NaMgCuF6 (11-20) in P312, no. 149 (7.7 Å thick layer) was studied in r2SCAN meta-GGA (remark: doubtful: the run may have ended in a false, metastable or unconverged electronic or spin state), where its ionization energy equals 8.7 eV.

Within DFT-LDA, YCuS2 (001) in P212121, no. 19 (18.5 Å thick layer) is found to have an ionization energy of 5.7 eV.